First-principles data

r2SCAN gives thallium hexafluoroantimonate (R-3, rhombohedral) (remark: doubtful: two programs disagree under PBEsol) a Hill-averaged Poisson ratio of 0.305.
r2SCAN predicts that GaCd2NaO4 (I-42m, tetragonal) has a hole effective mass mh* harmonically averaged over directions of 0.709 m0.